single gas-phase pair of neutral B and Kr atoms, lowest potential curve found, separated-atom asymptote set to zero by scalar-relativistic Hartree-Fock (remark: not checked against measurements) => interaction energy (0.4 Å apart) 791.4 eV, interaction energy (0.45 Å apart) 575.0 eV, interaction energy (0.5 Å apart) 427.5 eV, interaction energy (0.6 Å apart) 253.1 eV, interaction energy (0.7 Å apart) 161.4 eV, interaction energy (0.8 Å apart) 107.0 eV
diamond-cubic Ge (Fd-3m), Mo on Ge's site, neutral, 2 unpaired electrons by r2SCAN => on-site force constant of Mo (in any direction) 13.7 eV/Å²
the reaction HCO* → CO* + H* on Si-terminated C54-TiSi2(111) by optB88-vdW//rev-vdW-DF2 (remark: the same calculation in rev-vdW-DF2 missed its lab check; no saddle was found on the path) => energy of the proposed path's top above the adsorbed reactant 0.77 eV
gas-phase dissociative electron attachment e⁻ + Hacnac → CH3NHC(CH2)CHC(O)CH3⁻ + H, parent molecule: 4-methylamino-3-penten-2-one by B2GP-PLYP-D3(BJ)//ωB97X-D3(BJ) (remark: not checked against measurements) => thermochemical threshold energy at 0 K 2.01 eV